Computed values

[DFT (PBEsol)] K3Na3Pt3SbTe5 [P1], far pair (remark: doubtful: the moment doesn't fit the electron count, so bands are partly filled on this k-mesh): calculated widest gap in the density of states around EF = 0.605 eV, calculated highest occupied to lowest unoccupied eigenvalue gap = 0.000 eV
[HSE06 hybrid DFT] HgCd7Se7Te [P3m1], point defect Li(Cd) (site 1 of 7), 1 in every 21 substituted: calculated widest gap in the density of states around EF = 1.051 eV, calculated highest occupied to lowest unoccupied eigenvalue gap = 0.000 eV
[HSE06 hybrid DFT] In2GaAlP4 (indium gallium aluminum phosphide) [Amm2]: calculated widest gap in the density of states around EF = 1.924 eV, calculated highest occupied to lowest unoccupied eigenvalue gap = 1.924 eV; vs experiment: Al0.25Ga0.25In0.5P (alloy, F-43m): band gap 2.25 eV (disordered alloy, at direct-indirect crossover composition)
[HSE06 hybrid DFT] Cu2HgSnTe4 [I-42m], Li substituting for Cu, 10% Li: calculated widest gap in the density of states around EF = 0.536 eV, calculated highest occupied to lowest unoccupied eigenvalue gap = 0.536 eV
[PBE0] In6GaAs7 [Cm]: calculated widest gap in the density of states around EF = 0.943 eV, calculated highest occupied to lowest unoccupied eigenvalue gap = 0.943 eV
[CAM-B3LYP] γ-TeO2 [P212121], point defect Be(Te), 1 in every 8 substituted: calculated widest gap in the density of states around EF = 7.298 eV, calculated highest occupied to lowest unoccupied eigenvalue gap = 7.298 eV; vs experiment: undoped TeO2 (α, P41212): optical gap 3.75 eV
[DD-r2SCANH] Sr3Al2As4 [C2/c], Pb substituting for Al, 1 in 8 (remark: doubtful): calculated widest gap in the density of states around EF = 0.630 eV
[HSE06 hybrid DFT] MgCdZn3O5 [Cm], neutral Mg interstitial, 30-atom cell: calculated widest gap in the density of states around EF = 1.517 eV, calculated highest occupied to lowest unoccupied eigenvalue gap = 1.517 eV
[HSE06 hybrid DFT] Sc3GaO6 [Cmc21]: calculated widest gap in the density of states around EF = 5.881 eV, calculated highest occupied to lowest unoccupied eigenvalue gap = 5.881 eV
[r2SCAN+rVV10] Tl2Cu2HfSe4 (thallium copper hafnium selenide) [C2/m], neutral point defect v(Cu), calculated in a cell of 27 atoms: calculated widest gap in the density of states around EF = 0.539 eV, calculated highest occupied to lowest unoccupied eigenvalue gap = 0.000 eV
[HSE03] chalcopyrite InAgSe2 [I-42d], point defect As(In), 1 in every 8 substituted: calculated widest gap in the density of states around EF = 0.715 eV, calculated highest occupied to lowest unoccupied eigenvalue gap = 0.715 eV; vs experiment: undoped InAgSe2 (chalcopyrite, I-42d): band gap 1.24 eV (direct)
[HSE06 hybrid DFT] CsBeBr3 (cesium beryllium bromide) [Cmc21]: calculated widest gap in the density of states around EF = 5.841 eV, calculated highest occupied to lowest unoccupied eigenvalue gap = 5.841 eV